PBE+U gives triclinic CdVAsO6 (P-1) an effective mass of electrons of 2.18 m_e.
GFN1-xTB (tight binding) predicts that monoclinic GeSi3 (Cm) (remark: doubtful) has an effective mass of electrons of 0.40 m_e.
r²SCAN predicts that orthorhombic sodium potassium hydride (NaK3H4) (Pmmm) has an effective mass of electrons of 0.51 m_e.
vdW-DF predicts that AsGa2Al5N8 (P-42m) (remark: doubtful: the gap is so narrow that the bands may be inverted) has an effective mass of electrons of 0.47 m_e.
PBEsol gives hexagonal cadmium sulfide (CdS) (P63mc) (+1.5% (10-10) biaxial strain, out-of-plane dimension fixed) an effective mass of electrons of 0.11 m_e. Experiment gives unstrained CdS (phase not stated) an electron mass of 0.21 m_e (weighted average over directions).
PBE gives monoclinic scandium yttrium aluminum nitride (ScY2Al2N5) (C2/m) an effective mass of electrons of 0.33 m_e.
vdW-DF2 predicts that monoclinic Mg3GeO4 (Cm) has an effective mass of electrons of 0.47 m_e.
PBE predicts that orthorhombic GeSc2Se2Te2 (Imm2) (remark: doubtful: the gap is so narrow that the bands may be inverted) has an effective mass of electrons of 0.45 m_e.
PBE+D3(BJ) predicts that MgZnO2 (P-4m2) (-0.8% biaxial strain in the (110) plane) has an effective mass of electrons of 0.27 m_e.
PBE gives tetragonal beryllium cadmium zinc sulfide (BeCdZn6S8) (P-42m) an effective mass of electrons of 0.19 m_e.
r²SCAN predicts that trigonal ScSnGeSbSe5 (P3m1) (+1% isotropic strain within the (0001) plane) (remark: doubtful) has an effective mass of electrons of 0.37 m_e.
LDA gives cubic strontium magnesium germanide (SrMgGe) (F-43m) (at the lattice parameters of CaMgGe) an effective mass of electrons of 0.44 m_e.
PBE gives a nanosheet of tungsten molybdenum selenide (WMoSe4) an effective mass of electrons of 0.46 m_e.
TASK predicts that cubic TiSiO4 (F-43m) has an effective mass of electrons of 4.55 m_e.
PBE predicts that tetragonal HfZrSi2O8 (I-4m2) (uniaxial strain ε = +2.4% along [100]) (remark: doubtful) has an effective mass of electrons of 2.32 m_e.
GFN1-xTB (tight binding) gives hexagonal InB5N6 (P-62m) (pressurized to 4 GPa) an effective mass of electrons of 0.36 m_e.